Computed values

Q: What does transition-state theory with Eckart tunneling on PW6B95-D3(BJ)//ωB97X-D3(BJ) give for the gas-phase ligand exchange Ru(acac)3 + BH3 → RuH(acac)2 + BH2OC(CH3)(CHC(CH3)(O)) (acac: acetylacetonate) (remark: not checked against measurements; overstated, as the saddle lies below the reactants)?
A: The log10 of the high-pressure-limit rate constant (cm³ molecule⁻¹ s⁻¹) at 100 °C is -10.7, the log10 of the high-pressure-limit rate constant (cm³ molecule⁻¹ s⁻¹) at 200 °C is -11.5, the log10 of the high-pressure-limit rate constant (cm³ molecule⁻¹ s⁻¹) at 300 °C is -12.0 and the log10 of the high-pressure-limit rate constant (cm³ molecule⁻¹ s⁻¹) at 400 °C is -12.3.